| Formula | Symmetry | System | Functional | Remark | Result |
|---|---|---|---|---|---|
| CuAg₃Si₂Te₆ | P-1, no. 2 | - | r²SCAN+rVV10 | - | density 5.68 g/cm^3; energy above the lowest-energy combination of other phases 42 meV per atom; atomization energy per atom 3.22 eV/atom |
| PrRb₂SbSe₄ | P2₁/m, no. 11 | (31-1) slab | r²SCAN+rVV10 | perhaps lowered by a distortion | specific surface energy 0.42 J/m2 |
| ordered K₀.₅Na₀.₅AlSb₄ | Pm, no. 6 | - | perturbation theory (r²SCAN) | - | ε_∞ (AMSET input) 15.6 |
| V₂CaO₅ | Pmmn, no. 59 | temperature: 300 | Boltzmann equation in r²SCAN+U | - | r2SCAN+U average phonon linewidth-to-frequency ratio at 300 K 1.6 %; relative contribution of phonon coherences to the lattice thermal conductivity at 300 K (BTE, r2SCAN+U) 4.73 % |
| AlZnCdCuTe₄ | I-4, no. 82 | carriers: electrons | PBEsol, with the gap widened to HSE06's | - | ε_∞ (scissor-corrected to the HSE06 gap) 7.6; static dielectric constant ε_0 with a scissor correction to the HSE06 gap 10.0 |
| InK₃P₂ | Ibam, no. 72 | - | r²SCAN+rVV10 | - | ΔE_f -0.53 eV/atom |
| BeRuSi | I4mm, no. 107 | temperature: 300 | r²SCAN | - | four-phonon scattering rate of heat-carrying phonons normalized to their total rate at 300 K (Boltzmann equation, r2SCAN functional) 2.5 %; phonon MFP at 50% of cumulative κ_L at 300 K from the Boltzmann transport equation with r2SCAN 48.1 nm; r2SCAN isotope effect P = (κ_pure − κ_nat)/κ_nat on the lattice thermal conductivity at 300 K 9.6 % |
| Mg2HgZnSb4 | P21 | - | r²SCAN | - | net magnetization 0.00 μ_B/atom |